Simulation summary

We ran DFT-PBE on MgSnZn2O4 [P3m1] (remark: doubtful) and found that its mean electronic dielectric constant ε∞ is 8.469 and its directionally averaged long-wavelength refractive index is 2.910.
We ran DFT-PBE on MgZnSSe [P3m1] and found that its cell volume per atom is 23.4 A^3/atom.
When Cs2ThF6 [P-62m] is calculated with LAK, the E_form is -4.00 eV atom⁻¹.
When gray selenium is calculated with r2SCAN+D3(BJ), the ΔE relative to P21/c is -18.34 meV per atom.
We ran DFT-PBE on CdHgZn2S4 [P3m1] (under biaxial strain of -1% in the (0001) plane) (remark: doubtful) and found that its static k value is 12.2.
When TiPdGe [P4/nmm] (on the lattice of MoPdGe) is calculated with rev-vdW-DF2, the density of states within about 0.2 eV of the Fermi energy is 0.817 states/eV per atom.
When Pb3ZnSSe3 [R3m] is calculated with DFT-PBE, the directionally averaged hole effective mass (harmonic mean) is 0.587 m₀, the C11 is 38.97 GPa, the C12 is 19.67 GPa, the C13 is 20.55 GPa and the C33 is 60.04 GPa.
We ran LAK on Zn2Te3O8 [C2/c] (under biaxial strain of +3% in the (001) plane) (remark: doubtful) and found that its effective mass of electrons is 1.08 m₀.
When Ti2NbC2N [I4mm] (under uniaxial strain of -4.5% in the [100] direction) is calculated with DFT-PBEsol, the theoretical bandgap is 0.00 eV.
We ran SevenNet-l3i5 (machine-learned potential) on TiIn3N4 [Pm-3m] and found that its E_form is -0.02 eV atom⁻¹.
When SiC [P-6m2] is calculated with DFT-r2SCAN, the E_form is 1.11 eV atom⁻¹. Experimentally, SiC (cubic, beta, F-43m) has a formation enthalpy of -65.3 kJ/mol (298.15 K).
We ran PBE+U on perovskite gadolinium orthogallate and found that its cell volume per atom is 11.7 A^3/atom.
We ran DFT-PBE on TiSiS4 [P2] and found that its effective mass of electrons is 1.00 m₀.
When Cd4S2TeSe [P4mm] is calculated with rVV10, the cell volume per atom is 25.4 A^3/atom.
We ran DFT-PBEsol on HfTaV2Si4 [Pmmm] and found that its cell volume per atom is 14.5 A^3/atom.
When AgAl [Cmmm] (P = 2.5 GPa) is calculated with DFT (LDA), the density of states within about 0.2 eV of the Fermi energy is 0.257 states/eV per atom and the mean magnitude of the group velocity on the Fermi surface is 10.50 10⁵ m/s.
When WMoS4 [P-6m2] is calculated with PBEsol+D3(BJ), the lowest optical-branch frequency at the BZ center (negative for an imaginary mode) is 42.16 cm⁻¹, the mean electronic dielectric constant ε∞ is 12.99 and the directionally averaged long-wavelength refractive index is 3.604.
When TiNb [Pmmn] is calculated with PET-MAD-S 1.6 (machine-learned potential), the E_form is 0.10 eV atom⁻¹.
When MgGa3 [Pm-3m] is calculated with PET-OMat-S (machine-learned potential), the cell volume per atom is 18.9 A^3/atom.
When CaPbTi2O6 [I4mm] is calculated with PBE+U, the directionally averaged hole effective mass (harmonic mean) is 0.819 m₀.
We ran CHGNet 0.3.0 (machine-learned potential) on TaNbO4 [Cmmm] and found that its cell volume per atom is 12.2 A^3/atom.
We ran DFT-PBE on hcp copper and found that its bulk modulus B0 is 138 GPa. In the lab, Cu (phase not stated) shows a bulk modulus of 137 GPa (measurement temperature between 1 and 300 K).
When CaMgSn2 [P4/mmm] is calculated with DFT-PBE, the density is 4.835 g/cc, the mean NN distance is 3.286 Å, the lattice parameter a is 4.811 Å, the lattice parameter c is 4.478 Å and the average Mg-site bond length (12 nearest neighbors) is 3.325 Å.
We ran DFT-r2SCAN on FeCo2NiGe8 [P4/mmm] (P = 4 GPa) (remark: doubtful) and found that its density of states within about 0.4 eV of the Fermi energy is 0.453 states/eV per atom.
When MnFeSeTe [Pmm2] is calculated with DFT (LDA), the magnetic moment per atom is 0.88 Bohr magnetons per atom.
When ordered Sc0.8Al0.2N [Immm] (under biaxial strain of +1.5% in the (001) plane) is calculated with DFT-PBEsol, the strain energy is 7.047 meV per atom and the mean in-plane stress (negative in compression) is 7.131 GPa.
When Cr3B4 [Immm] (+2% biaxial strain in the (001) plane, other dimensions held) is calculated with r2SCAN+rVV10, the density of states within about 0.2 eV of the Fermi energy is 0.677 states/eV per atom.
When Ba2NaRuO6 [Fm-3m] is calculated with DFT-HSE06, the theoretical bandgap is 0.00 eV.
When tin carbide [R3m] is calculated with DFT-PBEsol, the density is 6.812 g/cc, the mean NN distance is 2.179 Å, the lattice parameter a is 3.558 Å, the lattice parameter c is 61.05 Å and the average Sn-site bond length (4 nearest neighbors) is 2.179 Å.
When SnSiC2 [P-6m2] is calculated with DFT (LDA) (remark: without LO-TO splitting), the top zone-centre optical mode is 912 cm⁻¹.
We ran DFT-r2SCAN on CuCo [P3m1] (cell parameters taken from RhCo) and found that its magnetic moment per atom is 0.92 Bohr magnetons per atom.
When Ge5Sn [P2/m] (+2.4% biaxial strain in the (001) plane) is calculated with DFT (LDA), the density of states within about 0.4 eV of the Fermi energy is 0.081 states/eV per atom.